compound, space group, theory, free-carrier plasma frequency [eV], root-mean-square Fermi velocity [×10⁵ m/s], ρ0λ product [×10⁻¹⁶ Ω m²], "ħω_p,min [eV]", max. plasma freq. [eV], ρλ product along the best axis [×10⁻¹⁶ Ω m²]
tetragonal FeRh₆Zn, "P4/mmm, tetragonal", r²SCAN, 4.47, 3.34, 9.28, 3.69, 4.81, 8.17
orthorhombic FeGa₆Ru₅, "Immm, orthorhombic", r²SCAN, 3.88, 5.14, 18.1, 2.83, 4.74, 13.3
hexagonal Al₄GaMo, "P6₃22, hexagonal", r²SCAN, 3.77, 7.47, 26.4, 3.62, 3.84, 24.8
tetragonal Ca₂CuNNi, "P4/mmm, tetragonal", r²SCAN, 3.21, 4.48, 22.6, 2.57, 4.21, 14.6
Y5AuZn2, I4/mcm, r²SCAN, 1.89, 1.89, 29.3, 1.53, 2.04, 26.4
trigonal In₂MgPd₂, "P-3m1, trigonal", r²SCAN, 6.57, 10.0, 11.7, 6.50, 6.72, 11.4
tetragonal In₄Sc₅Zr, "P4/mmm, tetragonal", r²SCAN, 3.02, 3.52, 22.0, 1.55, 3.53, 16.6
tetragonal Cu₅InSr, "I-4m2, tetragonal", r²SCAN, 4.59, 6.33, 15.9, 4.35, 4.70, 15.3